Calculated properties

B20 FeGe (space group P213), (201) surface | r²SCAN | E_surf 1.17 J/m2
Na3Os5Pb2 (space group P2/m) | r²SCAN | cell volume per atom 21.9 Å³/atom
Cu6Al2CrTiO10 (space group Cm) | r²SCAN+U (remark: the magnetic order is undecided) | magnetization M 0.10 μ_B/atom
Ba5Re3O11 (space group Immm) | HSE | calculated band gap Eg 1.95 eV